DFT results

Task: estimate the r2SCAN meta-GGA result for Zr5In3 [P63/mcm].
Answer: E_f -0.34 eV per atom

Q: What does r2SCAN meta-GGA give for ScHf5N5 [C2/m]?
A: The E_f is -1.84 eV per atom.

Task: estimate the r2SCAN meta-GGA result for ZrSb [P213].
Answer: E_f -0.81 eV per atom

Task: estimate the r2SCAN+rVV10 result for orthorhombic Cu2GeTe2S [Imm2].
Answer: E_f -0.16 eV per atom

Q: What does r2SCAN meta-GGA give for tetragonal Pt2CuAl [P4/mmm]?
A: The E_f is -0.75 eV per atom.

Task: estimate the r2SCAN meta-GGA result for kiddcreekite Cu6SnWS8.
Answer: E_f -0.49 eV per atom

Q: What does r2SCAN+D4 give for rhombohedral N [R-3c]?
A: The E_f is -0.04 eV per atom.

Q: What does r2SCAN+U give for double perovskite Sr2MgWO6 [I4/m]?
A: The E_f is -3.01 eV per atom.

Task: estimate the r2SCAN meta-GGA result for MnNiAs [Pnma].
Answer: E_f -0.40 eV per atom

Q: What does HSE06 hybrid DFT give for Li3VO4 [Pmn21]?
A: The E_f is -2.45 eV per atom.

Q: What does optB86b-vdW give for tetragonal PdIn4 [P4/nbm]?
A: The E_f is -0.20 eV per atom.

Task: estimate the r2SCAN+U result for tetragonal Mg3VO4 [I4/mmm].
Answer: E_f -2.80 eV per atom

Q: What does r2SCAN+rVV10 give for orthorhombic Cu2Ga2Te3S [Fmm2]?
A: The E_f is -0.38 eV per atom.

Task: estimate the r2SCAN+rVV10 result for RbTlTiO3 [Cmcm].
Answer: E_f -2.36 eV per atom

Q: What does HSE06+D3 give for orthorhombic SbAsSe3 [Pnma]?
A: The E_f is -0.18 eV per atom.

Task: estimate the r2SCAN+U result for monoclinic NiAu2GeO4 [P2/m].
Answer: E_f -1.08 eV per atom